Computed values

| formula | symmetry | theory | remark | highest optical phonon frequency at Γ [cm⁻¹] |
|---|---|---|---|---|
| Fe2InSnO6 | P1 | r2SCAN+U | without LO-TO splitting | 649 |
| Rb2Te2 | Pbam | r2SCAN+rVV10 | without LO-TO splitting | 165 |
| tin selenide | I4/m | r2SCAN+rVV10 | without LO-TO splitting | 205 |
| Y2AgZnAs2O2 | P-4m2 | DFT-r2SCAN | without LO-TO splitting | 514 |
| filled skutterudite EuFe4P12 | - | DFT-r2SCAN | without LO-TO splitting | 420 |
| Ni2GeF8 | C2/m | r2SCAN+U | without LO-TO splitting | 656 |
| AlTiVO6 | P42nm | DFT-r2SCAN | has imaginary modes; without LO-TO splitting | 839 |
| Al2GeO5 | Pnnm | DFT-r2SCAN | has imaginary modes; without LO-TO splitting | 1005 |